According to MACE-MPA-0 (machine-learned potential), the neutral yttrium vacancy in yttrium hafnium platinum silicide (Y<sub>2</sub>HfPt<sub>3</sub>Si<sub>4</sub>) (space group P-4m2) (30 atoms per supercell, pure elements as reference) has an E<sub>form</sub> of 3.85 eV. According to r²SCAN, Ga<sub>6</sub>Hf<sub>24</sub>SiC<sub>17</sub> (space group P31m) has a cell length a of 5.750 Å and a lattice parameter c of 24.56 Å. At the rMS-RPBEl level, the (100) face of Pd<sub>2</sub>CaPAs (space group I4mm) (6.3 Å thick layer) (remark: doubtful: it includes the strain energy of another functional's geometry) shows a γ<sub>surf</sub> of 0.82 J/m2. At the r²SCAN level, the (10-10) face of calcium palladium indium germanide (Ca<sub>3</sub>PdIn<sub>3</sub>Ge<sub>2</sub>) (space group P-62m) (6.3 Å thick layer) shows an E<sub>vac</sub> − E<sub>F</sub> of 3.53 eV.